Cd<sub>2</sub>Fe<sub>3</sub>Si (space group #166) was studied in WC, where its electronic density of states near the Fermi level (within about 0.2 eV) equals 0.800 states/eV per atom, its spin polarization near the Fermi level equals -56.47 % and its largest single-site spin moment (m<sub>max</sub>) equals 2.124 μ_B.

Within r2SCAN, C<sub>3</sub>W<sub>2</sub>Zr<sub>2</sub> (space group #44) (on the lattice of Ti2W2C3) is found to have an electronic density of states near the Fermi level (within about 0.2 eV) of 0.345 states/eV per atom.

Within r2SCAN, Ag<sub>8</sub>CuNi (space group #65) (-1.5% biaxial strain in the (001) plane) is found to have an electronic density of states near the Fermi level (within about 0.2 eV) of 0.310 states/eV per atom, a total energy per atom referenced to zero strain of 2.738 meV per atom and a half-trace of the in-plane stress tensor (compression negative) of -1.874 GPa.

AsZn<sub>2</sub> (space group #129) was studied in r2SCAN, where its electronic density of states near the Fermi level (within about 0.2 eV) equals 0.304 states/eV per atom, its isotropically averaged Drude plasma energy equals 6.705 eV, its intraband plasma frequency ω<sub>p</sub> (E ∥ ab) equals 7.007 eV, its Drude plasma energy ħω_p along the c axis equals 6.057 eV, its direction-averaged ρλ equals 11.38 10⁻¹⁶ Ω m² and its ab-plane ρ × λ equals 10.75 10⁻¹⁶ Ω m².

Within OFR2, AuCuZr<sub>2</sub> (space group #123) is found to have an electronic density of states near the Fermi level (within about 0.2 eV) of 1.153 states/eV per atom and a Fermi-surface average of v<sub>F</sub> of 2.655 10⁵ m/s.

GaNb (space group #63) was studied in TM (remark: doubtful: the average over energy may be far from the value at the Fermi level itself, and can even change the other way), where its electronic density of states near the Fermi level (within about 0.2 eV) equals 0.268 states/eV per atom.

Within HSE06, CNbSi (space group #129) is found to have an electronic density of states near the Fermi level (within about 0.2 eV) of 0.404 states/eV per atom.

Within optB88-vdW, ordered Sn<sub>0.5</sub>Ge<sub>0.5</sub> (space group #164) (at 4 GPa) is found to have an electronic density of states near the Fermi level (within about 0.2 eV) of 0.220 states/eV per atom and a Fermi-surface average of v<sub>F</sub> of 4.500 10⁵ m/s.

O2 Sb1 Sm2 (space group #139) was studied in PBEsol, where its electronic density of states near the Fermi level (within about 0.2 eV) equals 3.288 states/eV per atom, its spin polarization near the Fermi level equals 95.84 % and its largest single-site spin moment (m<sub>max</sub>) equals 5.029 μ_B.

Within r2SCAN+SOC, CGaTa<sub>3</sub> (space group #63) is found to have an electronic density of states near the Fermi level (within about 0.2 eV) of 0.327 states/eV per atom.

Ba<sub>2</sub>In<sub>3</sub>Mg (space group #8) (at 1 GPa) was studied in PBEsol, where its electronic density of states near the Fermi level (within about 0.2 eV) equals 0.580 states/eV per atom.

AlCdZr<sub>2</sub> (space group #123) was studied in HSE06, where its electronic density of states near the Fermi level (within about 0.2 eV) equals 0.462 states/eV per atom and its Fermi-surface average of v<sub>F</sub> equals 6.118 10⁵ m/s.